ordered InAs₀.₇₅P₀.₂₅ (#215) by r2SCAN+rVV10 and r2SCAN → polaron-renormalized electron effective mass 0.029 m0
Ca₃LaP₃ (#198) by r²SCAN → polaron-renormalized electron effective mass 2.3 m0
La₃ScO₆ (#148) by r²SCAN → polaron-renormalized electron effective mass 1.3 m0
pyrite platinum pernitride by r²SCAN → polaron-renormalized electron effective mass 0.71 m0
palladium(II) fluoride (#14) by r2SCAN+rVV10 and r2SCAN → polaron-renormalized electron effective mass 2.3 m0
BeSiSb₂ (#122) by r2SCAN+rVV10 and r2SCAN → polaron-renormalized electron effective mass 0.36 m0
CaTi4N6 (Cmcm) by r²SCAN → polaron-renormalized electron effective mass 1.4 m0
lanthanum(III) molybdate (#113) by r²SCAN → polaron-renormalized electron effective mass 11 m0
Ca₃MoO₆ (#148) by r²SCAN → polaron-renormalized electron effective mass 7.1 m0
YScO₂(O₂) (#8) by r²SCAN → polaron-renormalized electron effective mass 6.1 m0
LiSrAl3N4 (P-1) by r²SCAN → polaron-renormalized electron effective mass 0.81 m0
LaAuO (P4/nmm) by r²SCAN → polaron-renormalized electron effective mass 0.35 m0